Simulation summary

Zr2Ti2Te7Se, two-dimensional structure
functional: PET-OMat-S (machine-learned potential)
mixing energy relative to isostructural ZrTiSe4 and ZrTiTe4 sheets: 1.088 meV/atom

Zr2Ti2TeSe7, two-dimensional structure
functional: GGA-PBEsol
mixing energy relative to isostructural ZrTiSe4 and ZrTiTe4 sheets: -3.325 meV/atom